| Formula | Space group | Method | Result |
|---|---|---|---|
| monoclinic Sc4SbAsSe2 | P2/m, No. 10 | r²SCAN | minimum Sc–As interatomic distance 2.72 Å; minimum Sc–Se interatomic distance 2.74 Å; minimum Sc–Sb interatomic distance 2.84 Å |
| orthorhombic Ni8Al2As | Immm, No. 71 | r²SCAN | minimum Ni–As interatomic distance 2.23 Å; minimum Ni–Al interatomic distance 2.42 Å; nearest-neighbour Ni–Ni distance 2.46 Å |
| tetragonal Y8BiSb5 | I-4, No. 82 | r2SCAN+rVV10 | minimum Y–Sb interatomic distance 3.07 Å; minimum Y–Bi interatomic distance 3.12 Å |
| tetragonal Ba2PuHfN4 | P4mm, No. 99 | r²SCAN | minimum Hf–N interatomic distance 1.98 Å; minimum Pu–N interatomic distance 2.11 Å; minimum Ba–N interatomic distance 2.64 Å |
| monoclinic Sr2CdPuO6 | P2_1/c, No. 14 | r2SCAN+U | minimum Pu–O interatomic distance 2.06 Å; minimum Cd–O interatomic distance 2.28 Å; minimum Sr–O interatomic distance 2.49 Å |
| tetragonal Mg5Ag4Au | P4/mmm, No. 123 | r²SCAN | minimum Mg–Au interatomic distance 2.82 Å; minimum Mg–Ag interatomic distance 2.86 Å |
| Ni4CdP3 | Imm2 | r²SCAN | minimum Ni–P interatomic distance 2.18 Å; minimum Ni–Cd interatomic distance 2.73 Å |
| rhombohedral Mg16TaAl12 | R3m, No. 160 | r²SCAN | nearest-neighbour Al–Al distance 2.61 Å; minimum Mg–Al interatomic distance 2.79 Å; minimum Mg–Ta interatomic distance 2.98 Å; nearest-neighbour Mg–Mg distance 2.99 Å |
| orthorhombic Cs2RbUCl6 | Pmmn, No. 59 | r2SCAN+U | minimum U–Cl interatomic distance 2.75 Å; minimum Rb–Cl interatomic distance 3.19 Å; minimum Cs–Cl interatomic distance 3.49 Å |
| SrCaAuSb | F-43m | r2SCAN+rVV10 | minimum Ca–Au interatomic distance 3.31 Å; minimum Sr–Au interatomic distance 3.31 Å; minimum Sr–Sb interatomic distance 3.31 Å |
| hexagonal NiGe (nickel germanide) | P6/mmm, No. 191 | r²SCAN | minimum Ni–Ge interatomic distance 2.43 Å |
| monoclinic Cs2Rb3TlBr6 | C2/m, No. 12 | r2SCAN+rVV10 | minimum Rb–Br interatomic distance 3.38 Å; minimum Tl–Br interatomic distance 3.40 Å; minimum Cs–Br interatomic distance 3.52 Å |
| monoclinic Mg2RhGe2 | C2/m, No. 12 | r²SCAN | minimum Rh–Ge interatomic distance 2.41 Å; minimum Mg–Ge interatomic distance 2.79 Å; minimum Mg–Rh interatomic distance 2.82 Å |
| monoclinic Ag2ZrSe2S | C2/m, No. 12 | r²SCAN | minimum Ag–S interatomic distance 2.55 Å; minimum Zr–S interatomic distance 2.55 Å; minimum Ag–Se interatomic distance 2.57 Å |
| trigonal IrPt2Sb6 | P-31m, No. 162 | r²SCAN | minimum Pt–Sb interatomic distance 2.65 Å; minimum Ir–Sb interatomic distance 2.68 Å |
| K2PuSi2O6 | R-3m | r²SCAN | minimum Si–O interatomic distance 1.63 Å; minimum Pu–O interatomic distance 2.23 Å; minimum K–O interatomic distance 2.99 Å |